DFT results

LaIrP2 [R-3m]; DFT (r2SCAN); computed energy gap including spin-orbit interaction: 0.00 eV